## orthorhombic ordered Sn0.6Si0.1Ge0.3 (Imm2), at 1 GPa
r2SCAN meta-GGA results
maximum distance from Si to its first-shell neighbors: 2.614 Å
relative volume variation: -1.835 %